Simulation summary

Task: estimate the DFT (PBEsol) result for the (100) facet of Al1 In2 Sb3 (I-4m2) (slab thickness = 4.5 Å).
Answer: surface energy 0.43 J/m²

Task: estimate the MACE-MPA-0 (machine-learned potential) result for the (010) facet of Al1 N3 Sc2 (Immm) (slab thickness = 4.5 Å).
Answer: surface energy 0.90 J/m²

Task: estimate the PET-MAD-S 1.6 (machine-learned potential) result for the (001) facet of galena (PbS) (Fm-3m) (slab thickness = 17.7 Å).
Answer: surface energy 0.17 J/m²

Task: estimate the DFT (PBE) result for the (010) surface of IrMoO5 (Amm2) (5.9 Å film).
Answer: surface energy 0.71 J/m²

Q: What does DFT (PBE) give for the (110) facet of Al3 Cu2 In1 (Fmm2) (slab thickness = 8.6 Å) (remark: doubtful: it includes the strain energy of another functional's geometry)?
A: The surface energy is 0.96 J/m².

Task: estimate the DFT (PBEsol) result for the (11-20) facet of B2 N1 P1 (R3m) (slab thickness = 7.3 Å) (remark: doubtful: it includes the strain energy of another functional's geometry).
Answer: surface energy 0.74 J/m²

Task: estimate the PET-MAD-S 1.6 (machine-learned potential) result for the (11-20) surface of CuAl2SiN4 (P-6m2) (6.3 Å film).
Answer: surface energy 1.82 J/m²

Task: estimate the DFT (PBEsol) result for the (10-10) facet of C1 Si1 (P63/mmc) (slab thickness = 7.4 Å).
Answer: surface energy 3.24 J/m²
When C1 Si1 (hexagonal, P63mc) is measured, the mean surface energy is 3 J/m².

Task: estimate the SevenNet-l3i5 (machine-learned potential) result for the (10-10) facet of wurtzite MgO (P63mc) (slab thickness = 17.2 Å).
Answer: surface energy 1.25 J/m²
When MgO (phase not stated) is measured, the surface energy is 1.2 J/m² (single crystal, 77 K, approximate mean effective surface energy to initiate cleavage, pre-cracked and tested at -196 C, double-cantilever beam cleavage).

Q: What does DFT (PBE) give for the (0001) facet of Fe2 Ni1 (P-3m1) (slab thickness = 9.8 Å)?
A: The surface energy is 2.18 J/m².

Task: estimate the PET-MAD-S 1.6 (machine-learned potential) result for the (11-20) surface of Ba2HF3 (R3m) (4.4 Å film).
Answer: surface energy 0.46 J/m²

Task: estimate the DFT (r2SCAN) result for the (100) surface of LaPd2Ge2 (I4/mmm) (8.8 Å film) (remark: doubtful: it includes the strain energy of another functional's geometry).
Answer: surface energy 1.26 J/m²

Task: estimate the DFT (PBEsol) result for the (110) facet of zincblende BN (slab thickness = 12.8 Å) (remark: doubtful: it includes the strain energy of another functional's geometry).
Answer: surface energy 3.13 J/m²

Q: What does PBE+D4 give for the (10-10) facet of Ag1 F2 H1 (R-3m) (slab thickness = 5.6 Å) (remark: doubtful: it includes the strain energy of another functional's geometry)?
A: The surface energy is 0.34 J/m².

Task: estimate the LAK result for the (10-10) facet of Pb1 S2 Sn1 (R-3m) (slab thickness = 7.1 Å) (remark: doubtful: it includes the strain energy of another functional's geometry).
Answer: surface energy 0.12 J/m²

Q: What does DFT-LDA give for the (11-20) facet of NiAs-type VP (P63/mmc) (slab thickness = 11.0 Å) (remark: doubtful: it includes the strain energy of another functional's geometry)?
A: The surface energy is 2.33 J/m².

Q: What does SevenNet-l3i5 (machine-learned potential) give for the (110) facet of β-PtAl (slab thickness = 13.0 Å)?
A: The surface energy is 0.84 J/m².

Q: What does DFT (r2SCAN) give for the (11-20) facet of S1 Se1 Zn2 (P3m1) (slab thickness = 9.7 Å)?
A: The surface energy is 0.41 J/m².

Q: What does CHGNet 0.3.0 (machine-learned potential) give for the (100) facet of Ir1 O4 Ti1 (Cmmm) (slab thickness = 9.6 Å)?
A: The surface energy is 0.72 J/m².

Task: estimate the PET-MAD-S 1.6 (machine-learned potential) result for the (11-20) surface of MgAl7 (R-3m) (5.8 Å film).
Answer: surface energy 0.91 J/m²

Q: What does DFT (r2SCAN) give for the (100) facet of Ge1 O4 Si1 (Cmmm) (slab thickness = 6.1 Å)?
A: The surface energy is 1.08 J/m².

Task: estimate the DFT (PBE) result for the (11-20) facet of wurtzite BP (slab thickness = 8.0 Å).
Answer: surface energy 1.62 J/m²

Q: What does PBE+rVV10L give for the (010) facet of Ti1 W1 (Cmmm) (slab thickness = 9.1 Å) (remark: doubtful: it includes the strain energy of another functional's geometry)?
A: The surface energy is 2.74 J/m².

Task: estimate the DFT (PBE) result for the (010) facet of As1 Nb1 P1 Ta1 (Imm2) (slab thickness = 5.1 Å) (remark: doubtful: it includes the strain energy of another functional's geometry).
Answer: surface energy 2.53 J/m²